{"compound": "wurtzite GaN alloyed with Mg and Ta at 33.3% and 16.7% of the cation sites, respectively", "system": "0 GPa, Ga24Mg16Ta8N48 quasirandom supercell, single configuration", "method": "HSE06 on r²SCAN+rVV10 geometries", "remark": "this method missed its lab check", "calculated energy gap (counting any defect levels) [eV]": 2.7}
{"compound": "low-density a-InGaZnO4 (ρ = 5.53 g/cm³)", "system": "Zn atom (bonded to 4 O at 1.89 to 2.04 Å), no defects, quench #6", "method": "LAK on r²SCAN geometries", "remark": "such values missed their lab check; a learned potential made the glass", "C_Q (e²qQ/h) of ⁶⁷Zn [MHz]": -29.1}
{"compound": "phosphorus interstitial in the subsurface region of C54-TiSi2(111) (Si-terminated)", "system": "axes a < b < c, 1.5 P atoms/nm², most stable site 2.15 to 4.3 Å deep", "method": "BEEF-vdW on rescaled rev-vdW-DF2 geometries", "remark": "the same calculation in rev-vdW-DF2 missed its lab check on pure metals; the clean surface is partly reconstructed; metastable, as a structure with a displaced host atom lies over 1 eV lower", "incorporation energy of P with μ_P = E(PH3) − 3/2 E(H2) (gas-phase molecules, negative when exothermic) [eV]": 2.62, "energy with respect to surface-adsorbed P [eV]": 3.40}
{"compound": "[NbO2(OH)3]²⁻(aq)", "system": "distorted trigonal bipyramidal, singlet", "method": "B3LYP-D4/C-PCM with no outer waters", "highest harmonic vibrational frequency [cm^-1]": 3815}
{"compound": "clean ruthenium (0001) surface", "system": "(ethylcyclopentadienyl)(pyrrolyl)ruthenium adsorbed on a full inhibitor layer of (dimethylamino)trimethylsilane (bound by SiMe3(NMe2) → SiC5H14N* + ½ H2; 1.9 per nm²), less one molecule per cell,, 1.57 nm² supercell", "method": "rev-vdW-DF2//r²SCAN+rVV10", "remark": "not checked against measurements", "molecular E_ads, negative for exothermic adsorption [eV]": -2.00}
{"compound": "Pt(MeCp)Me3 adsorbed on Si(100)-(2×1), with one H on each dimer atom", "system": "molecular adsorbate, areal density 0.85 nm⁻²", "method": "RPBE-D3//r²SCAN+rVV10", "remark": "not checked against measurements", "binding energy to the surface (negative if bound) [eV]": -0.53}
{"compound": "reaction Mo((CH3)3CN)2(N(CH3)2)* → Mo((CH3)3CN)(N(CH3)2)* + (CH3)3CN* on Si-terminated hexagonal MoSi2(10-11)", "method": "harmonic transition-state theory on RPBE//rev-vdW-DF2", "log10 of the rate constant of the forward reaction in s⁻¹ at 200 °C": 2.2, "log10 of the rate constant of the forward reaction in s⁻¹ at 300 °C": 4.0, "log10 of the rate constant of the forward reaction in s⁻¹ at 400 °C": 5.3, "base-10 logarithm of the per-site reverse rate constant in s⁻¹ at 300 °C and unit coverages": 5.9}
{"compound": "decomposition of surface-bound MoF3 to surface-bound MoF2 and fluorine adatom on Mo(321)", "method": "harmonic transition-state theory on rev-vdW-DF2", "remark": "this method missed its lab check on barriers", "log10 of the rate constant of the forward reaction in s⁻¹ at 200 °C": 12.1, "log10 of the rate constant of the forward reaction in s⁻¹ at 300 °C": 12.3, "log10 of the rate constant of the forward reaction in s⁻¹ at 400 °C": 12.5, "base-10 logarithm of the per-site reverse rate constant in s⁻¹ at 300 °C and unit coverages": 6.0}